DFT results

BaCu2F8 [C2] | HSE06 | calculated band gap 3.75 eV
tetragonal Re$_3$Er$_2$Si$_5$ [P4/mnc] | r2SCAN | plasma frequency 2.04 eV | rms Fermi velocity 2.68 ×10⁵ m/s | resistivity times mean free path 34.6 ×10⁻¹⁶ Ω m² | lowest plasma frequency 1.26 eV | highest plasma frequency 3.06 eV | resistivity times mean free path along best axis 16.7 ×10⁻¹⁶ Ω m²
CaEuBi [I4/mmm] | r2SCAN+rVV10 | magnetic moment 0.00 μB/atom
orthorhombic Zn$_{14}$AgZr [Amm2] | r2SCAN | nearest neighbours (Zn–Zn) 2.57 Å | nearest neighbours (Ag–Zn) 2.69 Å | nearest neighbours (Zr–Zn) 2.76 Å